DFT results

4H-SiC, Cu atom occupying a Si lattice site (CuSi), 4H polytype, hexagonal (h) Si site, neutral, 3 unpaired electrons by r²SCAN → radial distance R of the 3 nearest C atoms from Cu 2.00 Å, Cu–C stretching force constant for the 3 nearest C neighbors 4.4 eV/Å², 4th shortest Cu–C interatomic distance 2.01 Å, Cu–C stretching force constant for the 4th nearest C atom 4.0 eV/Å²